Computed values

1. C7H6ClNO4S in P-1, -1.5% uniaxial strain along [001], other dimensions held: HSE06+D3(BJ) calculated band gap 3.64 eV